BiMn2Na3O6 in No. 5; DFT (r2SCAN) (remark: doubtful); hole mass (harmonic mean over directions): 1.926 m_e
OSr in No. 194, (11-20)-plane biaxial strain: +2%; WC; hole mass (harmonic mean over directions): 0.770 m_e; median energy of the optical transitions: 7.858 eV
MgN2Sn in No. 8; TASK (remark: doubtful); hole mass (harmonic mean over directions): 1.555 m_e
Ag2ZnCl4 in Aem2; vdW-DF2 (remark: doubtful); hole mass (harmonic mean over directions): 2.565 m_e
Ba3N2OZn in No. 123; MS-B86bl (remark: doubtful); hole mass (harmonic mean over directions): 0.683 m_e
C10H4N4S4 in P21/c; HSE03 (remark: doubtful); hole mass (harmonic mean over directions): 1.095 m_e
CaF2I2Rb2 in No. 139; DFT (r2SCAN); hole mass (harmonic mean over directions): 1.062 m_e; shear modulus (Hill average): 13.72 GPa; Young's modulus (Hill average): 33.73 GPa; elastic constant C11: 49.30 GPa; elastic constant C12: 27.40 GPa
C4H6N4O3S2 in P-1, at 6 GPa; HSE06+D3(BJ) (remark: doubtful); hole mass (harmonic mean over directions): 4.469 m_e
C14H16N2S6 in No. 2, at 4 GPa; rVV10 (remark: doubtful: the cell isn't fully relaxed); hole mass (harmonic mean over directions): 1.322 m_e
GaIn3S4 in No. 8, (100)-plane biaxial strain: +2%; rev-vdW-DF2; hole mass (harmonic mean over directions): 0.138 m_e; energy relative to the unstrained cell: 5.329 meV/atom; mean in-plane stress, positive in tension: 1.690 GPa
InNa4S8ScY2 in No. 12; DFT (r2SCAN); hole mass (harmonic mean over directions): 0.589 m_e
C5H9NO6S in No. 2, +1.5% [001] uniaxial strain; DFT (LDA) (remark: doubtful); hole mass (harmonic mean over directions): 6.985 m_e
Cd4MgS8Zn3 in No. 156, -1.6% [0001] uniaxial strain; DFT (r2SCAN); hole mass (harmonic mean over directions): 0.560 m_e; energy relative to the unstrained cell: 1.752 meV/atom; uniaxial stress, positive in tension: -1.390 GPa
Al2GaPAs2 in Imm2, +2.25% shear strain between [100] and [001]; r2SCAN+D4; hole mass (harmonic mean over directions): 0.273 m_e; energy relative to the unstrained cell: 2.150 meV/atom; shear stress: 1.407 GPa
MgPb4Se3Te2 in No. 166; DFT (LDA); hole mass (harmonic mean over directions): 0.140 m_e
Ag2LiSe4Ta in No. 82, -1.5% [100] uniaxial strain; DFT (r2SCAN) (remark: doubtful); hole mass (harmonic mean over directions): 0.884 m_e
CdHgMgSe3 in No. 156, fixed MgHgCdS3 cell; GLLB-SC; hole mass (harmonic mean over directions): 0.320 m_e
Ge3Bi2Te6 in R-3m; DFT (LDA) (remark: doubtful); hole mass (harmonic mean over directions): 0.132 m_e
BaSrScSbO6 in R3, on the lattice of BaSrScBiO6; AK13 (remark: doubtful); hole mass (harmonic mean over directions): 1.704 m_e
GaS in No. 166, +1.2% [11-20] uniaxial strain; DFT (r2SCAN); hole mass (harmonic mean over directions): 0.495 m_e
Br4Cl2CsLiTe in No. 5, at 8 GPa; TASK; hole mass (harmonic mean over directions): 0.841 m_e
AsAu2Cs4P in No. 38; DFT (r2SCAN); hole mass (harmonic mean over directions): 0.895 m_e
As4CoP4Rh3 in No. 1; LAK; hole mass (harmonic mean over directions): 0.281 m_e
F3LiNa2O3W in No. 146; DFT-PBEsol (remark: doubtful); hole mass (harmonic mean over directions): 5.871 m_e